Formula; Symmetry; Case; Method; Remark; Result
MnFe; P4/mmm; -; PBEsol; doubtful; "density of states within about 0.2 eV of the Fermi level 1.466 states/eV per atom; mean Fermi velocity 3.285 10⁵ m/s"
S phase (MgCuAl2); -; neutral V_Cu center, 32-atom cell; LDA; -; density of states within about 0.4 eV of the Fermi level 0.282 states/eV per atom